DFT results

Mo(N(CH<sub>3</sub>)<sub>2</sub>)4 adsorbed on Mo<sub>3</sub>Si(110) terminated by a plane of Si atoms / detailed balance with unit sticking on rev-vdW-DF2 (remark: this method missed its lab check on binding energies; an adsorbed state has a lower form, perhaps behind a barrier) / lg(k<sub>des</sub>/s⁻¹) at T = 200 °C 5.4 / lg(k<sub>des</sub>/s⁻¹) at T = 300 °C 7.5 / lg(k<sub>des</sub>/s⁻¹) at T = 400 °C 8.9
adsorbed PF<sub>3</sub> on Al/Co-terminated CoAl(110) / detailed balance with unit sticking on optB88-vdW//rev-vdW-DF2 (remark: the same calculation in rev-vdW-DF2 missed its lab check on binding energies) / lg(k<sub>des</sub>/s⁻¹) at T = 200 °C -2.6 / lg(k<sub>des</sub>/s⁻¹) at T = 300 °C 0.7 / lg(k<sub>des</sub>/s⁻¹) at T = 400 °C 3.0
CH<sub>3</sub>CH<sub>2</sub>CH<sub>3</sub>(ads) on Ir(111) / detailed balance with unit sticking on r2SCAN+rVV10//rev-vdW-DF2 (remark: the same calculation in rev-vdW-DF2 missed its lab check on binding energies) / lg(k<sub>des</sub>/s⁻¹) at T = 200 °C 9.7 / lg(k<sub>des</sub>/s⁻¹) at T = 300 °C 10.6 / lg(k<sub>des</sub>/s⁻¹) at T = 400 °C 11.2
SiCl<sub>3</sub>I* on Si-terminated t-MoSi<sub>2</sub>(112) / detailed balance with unit sticking on optB88-vdW//rev-vdW-DF2 (remark: the same calculation in rev-vdW-DF2 missed its lab check on binding energies) / lg(k<sub>des</sub>/s⁻¹) at T = 200 °C 10.6 / lg(k<sub>des</sub>/s⁻¹) at T = 300 °C 11.6 / lg(k<sub>des</sub>/s⁻¹) at T = 400 °C 12.2
CH3C(CH3)NH adsorbed on Co/Si-terminated CoSi(100) / detailed balance with unit sticking on optB88-vdW//rev-vdW-DF2 (remark: the same calculation in rev-vdW-DF2 missed its lab check on binding energies) / lg(k<sub>des</sub>/s⁻¹) at T = 200 °C 1.1 / lg(k<sub>des</sub>/s⁻¹) at T = 300 °C 4.1 / lg(k<sub>des</sub>/s⁻¹) at T = 400 °C 6.2
MoO<sub>2</sub>(ads) on Mo(110) / detailed balance with unit sticking on r2SCAN+rVV10//rev-vdW-DF2 (remark: the same calculation in rev-vdW-DF2 missed its lab check on binding energies; some starts fell apart, so it may be short-lived) / lg(k<sub>des</sub>/s⁻¹) at T = 200 °C -51.3 / lg(k<sub>des</sub>/s⁻¹) at T = 300 °C -39.1 / lg(k<sub>des</sub>/s⁻¹) at T = 400 °C -30.6
SiO(ads) on Ru(10-15) / detailed balance with unit sticking on rev-vdW-DF2 (remark: this method missed its lab check on binding energies) / lg(k<sub>des</sub>/s⁻¹) at T = 200 °C -27.2 / lg(k<sub>des</sub>/s⁻¹) at T = 300 °C -19.6 / lg(k<sub>des</sub>/s⁻¹) at T = 400 °C -14.2
AlCl₂I adsorbed on the Al/Ni termination of NiAl(110) / detailed balance with unit sticking on optB88-vdW//rev-vdW-DF2 (remark: the same calculation in rev-vdW-DF2 missed its lab check on binding energies; a pose with a barely broken bond is lower; some starts fell apart, so it may be short-lived) / lg(k<sub>des</sub>/s⁻¹) at T = 200 °C -2.0 / lg(k<sub>des</sub>/s⁻¹) at T = 300 °C 1.3 / lg(k<sub>des</sub>/s⁻¹) at T = 400 °C 3.5
SiHBr<sub>3</sub>(ads) on Si-terminated TiSi<sub>2</sub>(111), C54 phase / detailed balance with unit sticking on rev-vdW-DF2 (remark: this method missed its lab check on binding energies; some starts fell apart, so it may be short-lived) / lg(k<sub>des</sub>/s⁻¹) at T = 200 °C 12.5 / lg(k<sub>des</sub>/s⁻¹) at T = 300 °C 13.2 / lg(k<sub>des</sub>/s⁻¹) at T = 400 °C 13.6
SiI<sub>3</sub>CH<sub>2</sub>CHCH<sub>2</sub> on Ni-terminated delta-Ni<sub>2</sub>Si(100) (axes b < a < c) / detailed balance with unit sticking on r2SCAN+rVV10//rev-vdW-DF2 (remark: the same calculation in rev-vdW-DF2 missed its lab check on binding energies; some starts fell apart, so it may be short-lived) / lg(k<sub>des</sub>/s⁻¹) at T = 200 °C -8.3 / lg(k<sub>des</sub>/s⁻¹) at T = 300 °C -3.5 / lg(k<sub>des</sub>/s⁻¹) at T = 400 °C -0.1
CH<sub>3</sub>CCH(ads) on Ni(111) / detailed balance with unit sticking on rev-vdW-DF2 (remark: this method missed its lab check on binding energies) / lg(k<sub>des</sub>/s⁻¹) at T = 200 °C -11.2 / lg(k<sub>des</sub>/s⁻¹) at T = 300 °C -6.2 / lg(k<sub>des</sub>/s⁻¹) at T = 400 °C -2.8
adsorbed cyclic CH<sub>2</sub>CH<sub>2</sub>CH<sub>2</sub>CH<sub>2</sub>CH<sub>2</sub>CH<sub>2</sub> on the TiN(100) surface exposing both N and Ti / detailed balance with unit sticking on r2SCAN+rVV10//rev-vdW-DF2 (remark: the same calculation in rev-vdW-DF2 missed its lab check on binding energies) / lg(k<sub>des</sub>/s⁻¹) at T = 200 °C 9.6 / lg(k<sub>des</sub>/s⁻¹) at T = 300 °C 10.5 / lg(k<sub>des</sub>/s⁻¹) at T = 400 °C 11.1
CH<sub>3</sub>NC(CH<sub>3</sub>)NCH<sub>2</sub> surface species on a RuAl(100) slab with aluminum termination / detailed balance with unit sticking on r2SCAN+rVV10//rev-vdW-DF2 (remark: the same calculation in rev-vdW-DF2 missed its lab check on binding energies) / lg(k<sub>des</sub>/s⁻¹) at T = 200 °C -16.4 / lg(k<sub>des</sub>/s⁻¹) at T = 300 °C -10.2 / lg(k<sub>des</sub>/s⁻¹) at T = 400 °C -5.8
N<sub>2</sub>H<sub>4</sub>(ads) on Rh(111) / detailed balance with unit sticking on r2SCAN+rVV10//rev-vdW-DF2 (remark: the same calculation in rev-vdW-DF2 missed its lab check on binding energies; the slab's lower magnetic state isn't used) / lg(k<sub>des</sub>/s⁻¹) at T = 200 °C -1.0 / lg(k<sub>des</sub>/s⁻¹) at T = 300 °C 2.1 / lg(k<sub>des</sub>/s⁻¹) at T = 400 °C 4.2
adsorbed cyclo[CH<sub>2</sub>CH<sub>2</sub>CH<sub>2</sub>CH<sub>2</sub>CHCH] on the Ru/Si-terminated CsCl-type RuSi(110) surface / detailed balance with unit sticking on optB88-vdW//rev-vdW-DF2 (remark: the same calculation in rev-vdW-DF2 missed its lab check on binding energies) / lg(k<sub>des</sub>/s⁻¹) at T = 200 °C 8.0 / lg(k<sub>des</sub>/s⁻¹) at T = 300 °C 9.5 / lg(k<sub>des</sub>/s⁻¹) at T = 400 °C 10.6
AlH2Cp adsorbed on Al-terminated γ-TiAl(110) / detailed balance with unit sticking on RPBE//rev-vdW-DF2 (remark: the same calculation in rev-vdW-DF2 missed its lab check on binding energies; a bond is so stretched that an adsorbate may be little more than its pieces; some starts fell apart, so it may be short-lived) / lg(k<sub>des</sub>/s⁻¹) at T = 200 °C 4.3 / lg(k<sub>des</sub>/s⁻¹) at T = 300 °C 6.6 / lg(k<sub>des</sub>/s⁻¹) at T = 400 °C 8.2
Hdmap adsorbed on Ni/Si-terminated NiSi(010) (axes b < a < c), Hdmap: 1-dimethylamino-2-propanol / detailed balance with unit sticking on optB88-vdW//rev-vdW-DF2 (remark: the same calculation in rev-vdW-DF2 missed its lab check on binding energies) / lg(k<sub>des</sub>/s⁻¹) at T = 200 °C 4.2 / lg(k<sub>des</sub>/s⁻¹) at T = 300 °C 6.7 / lg(k<sub>des</sub>/s⁻¹) at T = 400 °C 8.4
CH<sub>2</sub>CHCCH(ads) on Cu(111) / detailed balance with unit sticking on optB88-vdW//rev-vdW-DF2 (remark: the same calculation in rev-vdW-DF2 missed its lab check on binding energies) / lg(k<sub>des</sub>/s⁻¹) at T = 200 °C 4.0 / lg(k<sub>des</sub>/s⁻¹) at T = 300 °C 6.3 / lg(k<sub>des</sub>/s⁻¹) at T = 400 °C 8.0
WO<sub>3</sub>(ads) on W(110) / detailed balance with unit sticking on rev-vdW-DF2 (remark: this method missed its lab check on binding energies) / lg(k<sub>des</sub>/s⁻¹) at T = 200 °C -46.1 / lg(k<sub>des</sub>/s⁻¹) at T = 300 °C -35.0 / lg(k<sub>des</sub>/s⁻¹) at T = 400 °C -27.3
Ta((CH3)3CN)(N(CH3)2)3 adsorbed on Al-terminated Al3Ta(110) / detailed balance with unit sticking on r2SCAN+rVV10//rev-vdW-DF2 (remark: the same calculation in rev-vdW-DF2 missed its lab check on binding energies) / lg(k<sub>des</sub>/s⁻¹) at T = 200 °C -5.8 / lg(k<sub>des</sub>/s⁻¹) at T = 300 °C -0.8 / lg(k<sub>des</sub>/s⁻¹) at T = 400 °C 2.7
C2H6 adsorbed on Si-terminated Mo5Si3(110) / detailed balance with unit sticking on rev-vdW-DF2 (remark: this method missed its lab check on binding energies) / lg(k<sub>des</sub>/s⁻¹) at T = 200 °C 11.5 / lg(k<sub>des</sub>/s⁻¹) at T = 300 °C 11.8 / lg(k<sub>des</sub>/s⁻¹) at T = 400 °C 11.9
CH3CHCH2 adsorbed on Co/Si-terminated CoSi2(110) / detailed balance with unit sticking on optB88-vdW//rev-vdW-DF2 (remark: the same calculation in rev-vdW-DF2 missed its lab check on binding energies) / lg(k<sub>des</sub>/s⁻¹) at T = 200 °C 3.2 / lg(k<sub>des</sub>/s⁻¹) at T = 300 °C 5.7 / lg(k<sub>des</sub>/s⁻¹) at T = 400 °C 7.5
AlCl₃ adsorbed on the Al/Sc termination of Al₃Sc(111) / detailed balance with unit sticking on optB88-vdW//rev-vdW-DF2 (remark: the same calculation in rev-vdW-DF2 missed its lab check on binding energies) / lg(k<sub>des</sub>/s⁻¹) at T = 200 °C -3.0 / lg(k<sub>des</sub>/s⁻¹) at T = 300 °C 0.2 / lg(k<sub>des</sub>/s⁻¹) at T = 400 °C 2.5